Computed values

## amorphous indium-gallium oxide (1:2 In:Ga), O atom (bonded to 3 In at 2.05 to 2.09 Å), defect-free, melt-quenched sample 8
LAK on r2SCAN geometries results
remark: such values missed their lab check; a learned potential made the glass
quadrupole coupling C_Q of ¹⁷O: 4.90 MHz

## amorphous Ga-Zn oxide (Ga:Zn = 5:1), O atom (bonded to 3 Ga at 1.89 to 2.04 Å), defect-free, quenched sample 7
LAK on r2SCAN geometries results
remark: such values missed their lab check; a learned potential made the glass
quadrupole coupling C_Q of ¹⁷O: 5.82 MHz

## In-Ga-Zn oxide (amorphous, 3:2:1 metal atomic ratio), O atom (bonded to 2 In and 1 Ga; 2.98 Å from the defect) at an O vacancy (charge 0; the missing O was bonded to 1 In, 1 Ga and 1 Zn; nearest metals Zn at 1.5 Å, Ga at 1.7 Å, In at 2.5 Å, In at 3.1 Å and Ga at 3.4 Å)
HSE06 on r2SCAN geometries results
remark: such values missed their lab check; a learned potential made the glass
quadrupole coupling C_Q of ¹⁷O: 5.03 MHz

## amorphous In-Ga oxide (In:Ga = 2:1), O atom (bonded to 4 In; 3.70 Å from the defect) at an O vacancy holding two H (charge +2; as one H on metal and a hydroxyl; the missing O was bonded to 2 In and 1 Ga; nearest metals Ga at 1.9 Å, In at 2.2 Å, In at 2.2 Å, In at 3.4 Å and In at 3.7 Å)
HSE06 on r2SCAN geometries results
remark: such values missed their lab check; a learned potential made the glass
quadrupole coupling C_Q of ¹⁷O: 2.78 MHz

## amorphous In-Ga-Zn oxide (In:Ga:Zn = 2:3:1), O atom (bonded to 2 In and 1 Ga; 2.55 Å from the defect) at an O vacancy (charge 0; the missing O was bonded to 3 In and 1 Ga; nearest metals In at 1.7 Å, In at 2.3 Å, Ga at 2.5 Å, Ga at 2.8 Å and In at 2.8 Å)
LAK on r2SCAN geometries results
remark: such values missed their lab check; a learned potential made the glass
quadrupole coupling C_Q of ¹⁷O: 4.25 MHz

## amorphous InGaZnO$_4$ quenched at 3 K/ps, O atom (bonded to 1 In and 3 Zn; to 2 In and 1 Zn without the defect; 2.15 Å from the defect) at an O vacancy with one H 3.6 Å away (charge -1; as H on metal; the missing O was bonded to 2 In and 1 Zn; the metals nearest to the vacant site are Zn at 1.4 Å, Ga at 1.5 Å, In at 2.4 Å, Zn at 2.9 Å and Zn at 3.5 Å)
LAK on r2SCAN geometries results
remark: such values missed their lab check; a learned potential made the glass; metals trap two of the electrons, and in HSE06 such forms are almost never as stable as charge +1
quadrupole coupling C_Q of ¹⁷O: -4.82 MHz

## amorphous indium-gallium oxide (1:5 In:Ga), O atom (of a hydroxyl; neighbours Ga at 1.84 Å (which has 4 O), Ga at 1.89 Å (5 O); H at 1.027 Å; 1.03 Å from the defect) at interstitial H (charge +1; as a hydroxyl; nearest metals Ga at 2.3 Å, Ga at 2.5 Å, In at 2.8 Å, Ga at 2.8 Å and In at 3.3 Å)
DFT (r2SCAN) results
remark: such values missed their lab check; a learned potential made the glass; includes a lasting rearrangement of the glass
quadrupole coupling C_Q of ¹⁷O: 8.18 MHz
field-gradient asymmetry η: 0.05

## In-Ga-Zn oxide (amorphous, 5:1:6 metal atomic ratio), O atom (bonded to 1 In and 3 Zn; 3.60 Å from the defect) at an O vacancy holding two H (charge 0; as one H on metal and a hydroxyl; the missing O was bonded to 2 In and 1 Ga; nearest metals Ga at 1.9 Å, In at 2.3 Å, In at 2.5 Å, Zn at 3.2 Å and Zn at 3.8 Å)
LAK on r2SCAN geometries results
remark: such values missed their lab check; a learned potential made the glass; it may ionize in a larger cell
quadrupole coupling C_Q of ¹⁷O: 3.37 MHz